Computed values

[DFT (LDA)] Ti4C2SbP (P-6m2, no. 187), Ge replacing Sb, substituted fraction x = 1/4: average DOS within approximately ±0.4 eV of the Fermi level = 0.464 states/eV per atom
[DFT-HSE06] Zr6GeSb2 (P31m, no. 157), neutral Sb vacancy defect, 27-atom supercell: average DOS within approximately ±0.4 eV of the Fermi level = 0.459 states/eV per atom
[DFT-PBEsol] CaCuO2 (Cmmm, no. 65): average DOS within approximately ±0.4 eV of the Fermi level = 0.333 states/eV per atom, G_Hill = 51.66 GPa, isotropic Young's modulus in the Voigt–Reuss–Hill (VRH) scheme = 135.3 GPa, Poisson's ratio νH in the Hill approximation = 0.309, polycrystalline longitudinal sound velocity = 6.275 km/s, shear sound speed (polycrystalline) = 3.297 km/s
[DFT-HSE06] YTaN2 (P6_3/mmc, no. 194), La replacing Y, substituted fraction x = 1/8: average DOS within approximately ±0.4 eV of the Fermi level = 0.034 states/eV per atom